Calculated properties

Y2Mn2B7C in Pmc21, #26
functional: r²SCAN
ΔEf: -0.56 eV/atom

InPaN2 in R-3m, #166
functional: r²SCAN
ΔEf: -0.98 eV/atom

H8Si9C4O15F6 in P1, #1
functional: r²SCAN
ΔEf: -2.27 eV/atom

Zr5TaNi6 in Amm2
functional: r²SCAN
ΔEf: -0.40 eV/atom

CrNi2 in C2/m, #12
functional: r²SCAN
ΔEf: 0.13 eV/atom

Sc2V2O7 in Fd-3m, #227
functional: r2SCAN+U
ΔEf: -3.09 eV/atom

CuPSe in Pbcn, #60
functional: r²SCAN
ΔEf: -0.20 eV/atom

Be11Al2Si11P24 in P1, #1, spin-restricted
functional: LAK
ΔEf: -0.45 eV/atom

Al2Te3 in P31, #144
functional: HSE
ΔEf: -0.57 eV/atom
observed: Al2Te3 (phase not stated): formation enthalpy -78 kcal/mol (298 K, combustion microbomb calorimetry)

KSc(CO3)2 in I-42d, #122
functional: r²SCAN
ΔEf: -2.20 eV/atom

Cs2La2S3 in R-3m, #166
functional: r2SCAN+rVV10
ΔEf: -1.93 eV/atom

ScAg3Hg2 in P-62m
functional: r²SCAN
ΔEf: -0.17 eV/atom